Simulation summary

Compound; System; Method; Remark; Shortest O–Si bond length [Å]; Maximum O–Si bond length [Å]; O–Hf bond length to the adsorbate [Å]
CH3-terminated amorphous SiO2 (4.1 Si-CH3 nm⁻²); "surface O atom (bonded to 2 Si, and to Hf of the adsorbate; 1.5 Å below the adsorbate-free surface's top heavy atom) beside intact adsorbed Hf(OEt)4, surface coverage 0.34 nm⁻²"; r2SCAN+rVV10; one small patch, and a learned potential made the glass; 1.62; 1.64; 2.65